GGA-PBEsol run on ordered CsBr0.5I0.5(110) surface [P4/mmm], 9.3 Å film finished: conduction band minimum below the vacuum level = 1.4 eV